Calculated properties

- free-standing (001) slab of monoclinic (P21/c) HfO₂ with 6 cation layers, each face with 2 O exchanged for NH per 26 Å²: LDA on r²SCAN+rVV10 geometries (remark: not checked against measurements; sensitive to the arrangement of H) absolute value of the vacuum-level discontinuity across the film 0.00 eV
- free-standing (110) slab of monoclinic (P21/c) ZrO₂ with 8 cation layers, surface loading of 2 H₂O for every 39 Å² of each face: r²SCAN+rVV10 (remark: not checked against measurements; sensitive to the arrangement of H) absolute value of the vacuum-level discontinuity across the film 0.02 eV, ionization energy shift with respect to the bare film (referenced to the bulk band edge, average of both faces) -0.23 eV
- free-standing (110) slab of monoclinic (P21/c) Hf₀.₅Zr₀.₅O₂ with 8 cation layers, layered Hf/Zr ordering, 1 adsorbed H₂O per face, 38 Å² surface cell: PBEsol on r²SCAN+rVV10 geometries (remark: not checked against measurements; sensitive to the arrangement of H) absolute value of the vacuum-level discontinuity across the film 0.09 eV